ScMoN3 (Ama2, orthorhombic) (+4.5% biaxial strain parallel to (100)) was studied in rMS-RPBEl, where its calculated Eg^dir equals 1.645 eV.
Within PBEsol, SnGe8C3 (Pmm2, orthorhombic) is found to have a mean atomic volume of 17.9 Å3/atom.
KTlIn2Cl4 (P2/m) was studied in r2SCAN, where its mass density equals 3.927 g cm⁻³, its mean nearest-neighbour (NN) spacing equals 3.169 Å, its a-axis length equals 7.818 Å, its length of lattice vector b equals 4.498 Å, its unit-cell parameter c equals 7.833 Å and its conventional unit-cell parameter β equals 109.3 degrees.
VAu5 (P2/m, monoclinic) (-0.75% biaxial strain parallel to (001)) was studied in r2SCAN, where its DOS within ~0.4 eV of EF equals 0.477 states/eV per atom, its maximum zone-centre vibrational frequency of the computational cell equals 189.0 cm⁻¹, its maximum spin magnetic moment on a single atom equals 2.665 μ_B, its E_strain equals 0.749 meV/atom and its average in-plane normal stress (+ tensile, − compressive) equals -0.833 GPa.
Within r2SCAN, Ti3Si4C7 (R3m, rhombohedral) (+1% biaxial strain parallel to (10-10)) is found to have a unit-cell parameter c of 56.19 Å, a mass density of 3.459 g cm⁻³, a mean nearest-neighbour (NN) spacing of 1.935 Å, a shortest Ti nearest-neighbour distance of 1.983 Å, a longest Ti bond length in the first coordination shell of 2.105 Å and a relative change in the (10-10) interplanar spacing of -0.524 %.
Within LAK, ordered Hg0.5Zn0.5Te (R3m, rhombohedral) is found to have a mean atomic volume of 33.9 Å3/atom.
Within r2SCAN, AlLa2 (P4/mmm) is found to have a mean atomic volume of 30.9 Å3/atom.
CaCu2Sn (R-3m, rhombohedral) (in the unit cell of CaPd2Sn) was studied in PET-MAD-S 1.6 (machine-learned potential) (remark: without LO-TO splitting), where its highest phonon wavenumber at q = 0 (without LO–TO splitting) equals 213 cm⁻¹.
Sc5InN6 (P-3m1) was studied in PBEsol, where its lowest zone-center optical phonon frequency (negative if imaginary) equals 91.87 cm⁻¹.
Na3Sr3Zn3Bi2As (Imm2, orthorhombic) was studied in r2SCAN (remark: doubtful), where its conduction-band effective mass equals 0.23 m_0.
Within r2SCAN, CoCu8 (I4/mmm, tetragonal) is found to have a DOS within ~0.2 eV of EF of 0.325 states/eV per atom, a spin polarisation near the Fermi level of -9.84 % and a maximum spin magnetic moment on a single atom of 1.848 μ_B.
In4AlAs3Sb2 (R3m, rhombohedral) (biaxially strained by +1.5% in the (0001) plane, cell otherwise fixed) was studied in HSE06, where its DOS within ~0.2 eV of EF equals 0.025 states/eV per atom, its E_strain equals 5.147 meV/atom and its average in-plane normal stress (+ tensile, − compressive) equals 1.779 GPa.
Ta3NbCr2 (P4/mmm) (on the lattice of Ta3NbMo2) was studied in MS-PBEl, where its DOS within ~0.2 eV of EF equals 1.190 states/eV per atom.
Within LDA, Pd7Te (Fm-3m, cubic) is found to have a DOS within ~0.2 eV of EF of 1.331 states/eV per atom.
Zr2MoWGe4Si4 (C222, orthorhombic) was studied in LAK (remark: doubtful: it includes the strain energy of another functional's geometry), where its formation energy from the elements equals -0.15 eV per atom.
Within r2SCAN, PtAg3 (P4/mmm, tetragonal) is found to have a bulk elastic modulus of 134 GPa.
TaAu4 (I4/m) was studied in HISS, where its mean atomic volume equals 17.1 Å3/atom.
Within WC, BaMgCu (P4/nmm, tetragonal) (in the unit cell of BaMgAu) (remark: doubtful: it relaxed to a cell whose proportions differ from the given one's by over 8%; without LO-TO splitting) is found to have a highest phonon wavenumber at q = 0 (without LO–TO splitting) of 236 cm⁻¹.
Within HSE06, SrLaZr2O6 (I-42m) (remark: doubtful: it includes the strain energy of another functional's geometry) is found to have a formation energy from the elements of -3.30 eV per atom.
Within PBEsol, ordered Ba1.5Ca0.5Mg (P4/mmm, tetragonal) is found to have a DOS within ~0.2 eV of EF of 1.117 states/eV per atom, an isotropic shear modulus μ (Hill approximation) of 10.00 GPa, a Young's modulus E in the Hill approximation of 24.65 GPa, an elastic constant C11 of 23.94 GPa, an elastic constant C12 of 9.63 GPa and an elastic constant C13 of 12.70 GPa.
LaTeF (P6_3/mmc, hexagonal) was studied in AM05, where its hole effective mass mh* harmonically averaged over directions equals 0.390 m_0, its isotropic shear modulus μ (Hill approximation) equals 38.20 GPa, its Young's modulus E in the Hill approximation equals 96.99 GPa, its elastic constant C11 equals 126.3 GPa and its elastic constant C12 equals 60.54 GPa.
Within r2SCAN, CsRbCaCl4 (I4mm, tetragonal) (-2.4% biaxial strain parallel to (001)) is found to have an a-axis length of 5.224 Å, a unit-cell parameter c of 17.15 Å, a mass density of 2.841 g cm⁻³, a mean nearest-neighbour (NN) spacing of 2.864 Å, a shortest Rb nearest-neighbour distance of 3.352 Å and a longest Rb bond length in the first coordination shell of 3.704 Å.
Within WC, RhPt2Sn (P4/mmm, tetragonal) (uniaxially strained by +1.2% along [110]) is found to have a DOS within ~0.2 eV of EF of 0.638 states/eV per atom and an average Fermi velocity of 2.961 10⁵ m/s.
TiIrRhIn (I-4m2, tetragonal) was studied in PET-OMAD-S (machine-learned potential), where its bulk elastic modulus equals 204 GPa.